Computed values

compound  system  method  remark  result
clean (111) facet of Cu  HfCl4 adsorbed on a full inhibitor layer of CF3C2H4SH (bound by CF3C2H4SH → C3H4SF3* + ½ H2; 6.1 per nm²), 1.48 nm² periodic slab model  transition-state theory on optB88-vdW//r²SCAN+rVV10  not checked against measurements; with estimated vibrations  common logarithm of k_des in s⁻¹ for the molecularly adsorbed species leaving intact at 150 °C 12.0; common logarithm of k_des in s⁻¹ for the molecularly adsorbed species leaving intact at 250 °C 12.9
clean TiN (100) facet  tricarbonyl(trimethylenemethane)ruthenium adsorbed on a full inhibitor layer of 1,2-ethanedithiol (bound by ethanedithiol → C2H5S2* + ½ H2; 3.4 per nm²), 1.78 nm² periodic slab model  transition-state theory on r²SCAN+rVV10  not checked against measurements; its electronic state is in doubt; the reference layer relaxed to a lower form; with estimated vibrations  common logarithm of k_des in s⁻¹ for the molecularly adsorbed species leaving intact at 150 °C 12.7